DFT results

PBEsol gives rhombohedral SrCaNCl (R-3m) an E_f of -1.58 eV per atom.
PBEsol predicts that monoclinic In10PN (P2/m) has an E_f of 0.09 eV per atom.
WC gives monoclinic Li2CdSnS3Se (Cm) (remark: doubtful: it includes the strain energy of another functional's geometry) an E_f of -0.84 eV per atom.
r2SCAN gives orthorhombic ScSeF (Cmcm) an E_f of -2.95 eV per atom.
SG4 predicts that orthorhombic Zr5Ru (Cmmm) has an E_f of -0.18 eV per atom.
PBEsol predicts that hexagonal V4ZnC2Sb (P-6m2) has an E_f of -0.36 eV per atom.
LDA gives BaTiF6 (Cmme) (remark: doubtful: it includes the strain energy of another functional's geometry) an E_f of -3.84 eV per atom.
r2SCAN gives orthorhombic CsRb2MgBr5 (Immm) an E_f of -2.03 eV per atom.
HSE06 gives orthorhombic BaAlAuGa2 (Imm2) an E_f of -0.55 eV per atom.
PET-MAD-S 1.6 (machine-learned potential) gives CaAlIn5 (P4/mmm) an E_f of -0.17 eV per atom.
Experiment gives SnS2 (P-3m1) a formation enthalpy of -154 kJ/mol (298 K). PET-MAD-S 1.6 (machine-learned potential) predicts that orthorhombic tin(IV) sulfide (SnS2) (Pna21) has an E_f of -0.43 eV per atom.
r2SCAN gives CrVO4-type indium(III) phosphate an E_f of -2.20 eV per atom.
vdW-DF3-opt2 gives monoclinic YGa2Si2 (C2/m) (remark: doubtful: it includes the strain energy of another functional's geometry) an E_f of -0.22 eV per atom.
r2SCAN predicts that NbCuAl (P63/mmc) has an E_f of -0.22 eV per atom.
When CaCN2 (R-3m) is measured, the formation enthalpy is -84 kcal/mol (298 K). LDA gives rhombohedral calcium carbodiimide (CaCN2) (R-3m) (remark: doubtful: it includes the strain energy of another functional's geometry) an E_f of -1.21 eV per atom.
PET-OMat-S (machine-learned potential) gives In3Al2GaP6 (C2/m) an E_f of -0.09 eV per atom.